Computed values

RPBE on rescaled rev-vdW-DF2 geometries predicts that subsurface interstitial N under the ferromagnetic Co(0001) surface (2.1 N atoms/nm², most stable site 2.15 to 4.3 Å deep) (remark: the same calculation in rev-vdW-DF2 missed its lab check on pure metals) has an energy of absorption per N atom from NH₃ gas with release of 3/2 H₂ gas (negative if exothermic) of 1.84 eV and a relative energy (on-surface nitrogen taken as zero) of 1.10 eV.

rev-vdW-DF2 gives subsurface interstitial O under the Si-terminated CoSi2(111) surface (2.0 O atoms/nm², most stable site 2.58 to 5.16 Å deep) (remark: this method missed its lab check on pure metals; the thin clean slab is slightly more stable with its upper planes slid) an absorption energy E_abs (O from gaseous H₂O minus H₂, negative values exothermic) of 1.06 eV and a relative energy (on-surface oxygen taken as zero) of 1.20 eV.

rev-vdW-DF2 predicts that an interstitial O atom beneath the tetragonal WSi₂(112) surface with Si termination (1.2 O atoms/nm², lowest-energy site within 2.15 Å below the surface) (remark: this method missed its lab check on pure metals; a host atom moved far off its site) has an absorption energy E_abs (O from gaseous H₂O minus H₂, negative values exothermic) of 1.61 eV and a relative energy (on-surface oxygen taken as zero) of 2.64 eV.

rev-vdW-DF2 gives subsurface interstitial H under the Si-terminated MnP-type RhSi(011) surface (axes b < a < c, 1.3 H atoms/nm², most stable site up to 2.15 Å deep) (remark: this method missed its lab check on pure metals) a ΔE_abs for ½ H₂(g) → H(abs) (exothermic negative) of 0.56 eV and a relative energy (on-surface hydrogen taken as zero) of 0.85 eV.

BEEF-vdW on rescaled rev-vdW-DF2 geometries gives subsurface B_i beneath Al/Sc-terminated Al₃Sc(111) (1.1 boron atoms per nm², in the most stable of the sites lying 2.15 to 4.3 Å under the surface) (remark: the same calculation in rev-vdW-DF2 missed its lab check on pure metals; a host atom moved far off its site) an energy of absorption per B atom from BH₃ gas with release of 3/2 H₂ gas (negative if exothermic) of 0.29 eV and a relative energy (on-surface boron taken as zero) of 0.48 eV.

r2SCAN+rVV10 on rescaled rev-vdW-DF2 geometries gives N at a subsurface interstitial site of Si-terminated NiSi₂(111) (2.0 N atoms/nm², lowest-energy site within 2.58 Å below the surface) (remark: the same calculation in rev-vdW-DF2 missed its lab check on pure metals; a whole plane shifted sideways, so it may depend on the slab's size) an energy of absorption per N atom from NH₃ gas with release of 3/2 H₂ gas (negative if exothermic) of 2.23 eV and a relative energy (on-surface nitrogen taken as zero) of 0.59 eV.

BEEF-vdW on rescaled rev-vdW-DF2 geometries gives subsurface S_i beneath Ni/Si-terminated NiSi(111) (axes b < a < c, 1.3 S atoms/nm², most stable site up to 2.15 Å deep) (remark: the same calculation in rev-vdW-DF2 missed its lab check on pure metals; a whole plane shifted sideways, so it may depend on the slab's size; metastable, as a structure with a displaced host atom lies over 1 eV lower) an absorption energy E_abs (S from gaseous H₂S minus H₂, negative values exothermic) of 3.07 eV and a relative energy (on-surface sulfur taken as zero) of 4.30 eV.

r2SCAN+rVV10 on rescaled rev-vdW-DF2 geometries gives subsurface interstitial O under the Cu(110) surface (1.8 O atoms/nm², most stable site up to 2.15 Å deep) (remark: the same calculation in rev-vdW-DF2 missed its lab check on pure metals) an absorption energy E_abs (O from gaseous H₂O minus H₂, negative values exothermic) of 2.18 eV and a relative energy (on-surface oxygen taken as zero) of 1.60 eV.